r²SCAN+rVV10 run on I4/mmm In(101) on P-3m1 Ho2O2Se(0001) finished: shortest film–substrate distance = 2.60 Å, interface dipole barrier = 0.75 eV
r²SCAN with HSE06 band edges run on Er3Si5/Si (110) interface, with Al segregation (remark: this method failed its lab check; 4f levels left out) finished: n-type SBH = 0.70 eV, p-type SBH = 0.42 eV